| Formula | Space group | Theory | Formation enthalpy [eV atom⁻¹] |
|---|---|---|---|
| trigonal Cs2CeI6 | P-3m1 | SOGGA | -1.53 |
| Zr4NbPd3 | P4/mmm | r²SCAN | -0.44 |
| tetragonal CeOBiS2 | P4/nmm | MACE-MPA-0 (machine-learned potential) | -1.79 |
| Ta5VPt2 | P-4m2 | GGA-PBEsol | -0.40 |